We ran LDA on Li3Cl2I [#139] and found that its atomic volume is 19.0 Å³ per atom.
We ran PBE on W3O8 [#65] and found that its atomic volume is 11.7 Å³ per atom.
We ran PBE on In8SbPAs6 [Cm] and found that its atomic volume is 30.0 Å³ per atom.
When LaYBi2Se4 [#123] is calculated with PET-OMat-S (machine-learned potential), the atomic volume is 28.3 Å³ per atom.